compound; space group; system; functional; remark; ω_max(Γ) [cm-1]
Hf₄Si₃Ge; Pmm2, No. 25; -; PBEsol; without LO-TO splitting; 361
MgLuAlO₄; Imma, No. 74; -; PBEsol; without LO-TO splitting; 656
β-Ag₂CdI₄; I4̄2m, No. 121; -; B3LYP+SOC; without LO-TO splitting; 129
Tl3H2Br; Immm; at 1.5 GPa; r2SCAN; without LO-TO splitting; 790
PbCd₄SeTe₄; R3m, No. 160; -; PBEsol; without LO-TO splitting; 171
B2 TiRu; Pm3̄m, No. 221; applied [001]–[110] shear of +6.75%; PBEsol; without LO-TO splitting; 250
NaCuC₂; P4/mmm, No. 123; ε_biax = +1% in the (110) plane; r2SCAN; without LO-TO splitting; 1971
BeCuAs; R-3m; -; r2SCAN; without LO-TO splitting; 413
Cs₂KZrOH₅; I4mm, No. 107; -; r2SCAN; without LO-TO splitting; 1460
Ge₂SSe₃; Cm, No. 8; (001)-plane biaxial strain: -3.6%, cell clamped out of plane; SevenNet-l3i5+D3(BJ) (machine-learned potential); "doubtful: it relaxed to a cell whose proportions differ from the given one's by over 8%; without LO-TO splitting"; 402
Mg₄LaGa₃; P4/mmm, No. 123; -; PBEsol; without LO-TO splitting; 276
Al₂Tl₂OSe₃; P3m1, No. 156; -; MACE-MPA-0 (machine-learned potential); without LO-TO splitting; 344